Computed values

Task: estimate the one-shot HSE06 on r²SCAN+rVV10 orbitals and geometries result for the 4-cation-layer rutile (P42/mnm) SnO2(110) slab in vacuum (bare slab, in-plane cell relaxed, areas from the unrelaxed cell) (remark: not checked against measurements; the k-mesh can miss a band edge).
Answer: VBM depth below the mean vacuum level of the two faces 8.75 eV